Calculated properties

scheelite-type SrCrO4, O-site F by HSE06 → donor level (1+/0) above E_v 1.96 eV, donor level (1+/0) below E_c 1.89 eV
ZnO, Zn-site Sn by r²SCAN with HSE06 band edges (remark: further charges may be stable) → double donor level (2+/1+) above E_v 2.40 eV, double donor level (2+/1+) below E_c 0.13 eV